Crystal & Space group & Functional & Result \\
\hline
In3Zn4Ba2Ge & P-4m2 & r2SCAN & Ge quadrupolar coupling magnitude 45.5 MHz; highest Ge NQR frequency 7.59 MHz \\
Ca(SH)I & P63mc & r2SCAN+rVV10 & H quadrupolar coupling magnitude 0.152 MHz; highest H NQR frequency 0.114 MHz; S-site V_zz 15.9 ×10²¹ V/m²; sulfur electric field gradient (EFG) asymmetry parameter 0.00; S quadrupolar coupling magnitude 26.6 MHz; highest S NQR frequency 13.3 MHz \\